Simulation summary

Calculations on interstitial copper at a (110) antiphase domain boundary in GaP in F-43m (with a lateral rigid-body translation from the ideal structure, +1 charge state, with respect to its preferred site in the bulk) with r²SCAN (VASP) (remark: not checked against measurements) yield a segregation energy at a site with 4 phosphorus and 2 gallium neighbours, 0.0 Å from the fault centre of 0.378 eV, a segregation energy at a site with 2 phosphorus and 5 gallium neighbours, 0.6 Å from the fault centre of 0.194 eV, a segregation energy at a site with 3 phosphorus and 3 gallium neighbours, 1.6 Å from the fault centre of -0.011 eV, a segregation energy at a site with 3 phosphorus and 3 gallium neighbours, 2.9 Å from the fault centre of 0.179 eV, a site energy ΔE for 4-fold P coordination, 3.0 Å from the central plane of the planar defect of 0.074 eV and a site energy ΔE for 4-fold P coordination, 4.9 Å from the central plane of the planar defect of -0.022 eV.
With r2SCAN meta-GGA, we obtain for an O atom (bonded to 2 In and 1 Ga; 3.76 Å from the defect) at an O vacancy (charge +2; the missing O was bonded to 2 Ga and 1 Zn; nearest metals Ga at 1.9 Å, Zn at 2.1 Å, Ga at 2.6 Å, Ga at 3.4 Å and Ga at 3.4 Å) in a-In–Ga–Zn–O with cation ratio In:Ga:Zn = 1:4:1 (remark: not checked against measurements; a learned potential made the glass; includes a lasting rearrangement of the glass; without the cell's charged background, about 0.2 eV higher per unit of positive charge; with the core hole its sign may differ) an O 1s XPS binding energy shift (initial-state approximation) referenced to the mean of all O sites in the defect-free film of 0.05 eV and an O 1s binding energy shift in the initial-state approximation, relative to the same atom without the defect of 0.14 eV.
With r²SCAN+rVV10, we obtain for a single Pd adatom on monolayer 1T-PtS2 a shortest adatom–S bond length at the saddle point of the hop with the lowest activation energy of 2.31 Å, a height h at the TS of the most favorable hop, above the top atom of the clean surface of 1.50 Å, a q_Bader at the saddle point of the easiest hop of 0.23 e and a magnitude of the adatom's Hirshfeld magnetic moment (spin only) at the easiest hop's transition state of 0.00 μB.
Calculations on Ce-substituted perovskite BaZrO3 (1 Ce on Zr sites per 8 formula units) (unstressed R-3 structure, pseudo-cubic axes ordered a ≤ b ≤ c) with DFT-LDA (remark: the same calculation in r2SCAN+rVV10 missed its lab check) yield a soft phonon frequency for polarization along a of 98 cm⁻¹, an ω_soft (E ∥ b) of 98 cm⁻¹, a soft phonon frequency for polarization along c of 98 cm⁻¹, a soft-mode fraction of the ionic dielectric tensor component ε_ion,aa of 0.11, a fraction of the b-axis ionic permittivity due to the soft mode of 0.11 and a proportion of the ionic dielectric response along c arising from the soft phonon of 0.11.
Calculations on COH adsorbed on η2-CuAl(001) terminated by Al and Cu (axes b < c < a) with rev-vdW-DF2 yield a Bader charge on the adsorbate (net) of -1.78 e, an adsorption-induced work function shift Δφ for a surface area of 1.23 nm² per adsorbate of -0.11 eV and an ω_max of the adsorbate (harmonic) of 3556 cm⁻¹.
With HSE06 on r²SCAN geometries, we obtain for an O atom (bonded to 1 In, 1 Ga and 1 Zn; 3.57 Å from the defect) at an O vacancy (charge +2; the missing O was bonded to 1 In and 2 Zn; nearest metals Zn at 1.9 Å, Zn at 2.2 Å, Zn at 2.6 Å, In at 3.0 Å and In at 3.4 Å) in a-In–Ga–Zn–O with cation ratio In:Ga:Zn = 1:1:4 (remark: such values missed their lab check; a learned potential made the glass) a ¹⁷O NMR quadrupolar coupling parameter C_Q of 4.34 MHz.
Calculations on the etch step (*O)3Si(OH) + HF(g) + H2O(g) → (*O)2SiF(OH) + *OH + H2O(g) (HF breaking the Si-O back bond, with H2O as the proton's relay) on α-quartz SiO2(10-10) with 7.6 vicinal silanols per nm² (1.31 nm² cell) with RPBE//r²SCAN+rVV10 (remark: not checked against measurements) yield a combined adsorption energy E_ads of both molecules in the pre-reaction complex (negative if favourable) of -0.59 eV, an energy of the separated products relative to the separated reactants of 1.00 eV, a reaction energy ΔE at the most favourable site found (isolated reactants to isolated products) of -0.11 eV and a ΔE (separated reactants → adsorbed products) of 0.97 eV.
With DFT (PBEsol), we obtain for Pca2₁ Hf0.75Zr0.25O2 with 12.5% Sc on cation sites, compensated by vacancies on 3.12% of O sites (relaxed lattice parameters and positions (zero stress), one Hf21Zr7Sc4O62 SQS, no configurational averaging) (remark: not checked against measurements) a B_VRH of 207 GPa and a shear modulus (Voigt–Reuss–Hill average) of 87 GPa.